Calculated properties

r2SCAN + spin-orbit coupling gives positive charge carriers (holes) in MgH$_4$C$_4$O$_6$ (space group C2/c, no. 15) (remark: The holes are so heavy that they may hop rather than move in bands, which the calculation assumes) a Seebeck coefficient at 300 K (doping 1e+18 per cm³) of 741 μV/K, a Seebeck coefficient at 300 K (doping 1e+19 per cm³) of 543 μV/K, a Seebeck coefficient at 300 K (doping 1e+20 per cm³) of 344 μV/K and a Seebeck coefficient at 300 K (doping 1e+21 per cm³) of 143 μV/K.